Calculated properties

Compound; Space group; Case; Method; Work function Φ [eV]; measured
(1 0 0) KHg2 surface; #74; d_slab = 10.2 Å; r2SCAN; 2.92; -
(0001) trigonal Te surface; #152; d_slab = 13.9 Å; HSE06; 4.75; Te (P3121): work function 4.73 eV (thermal work function)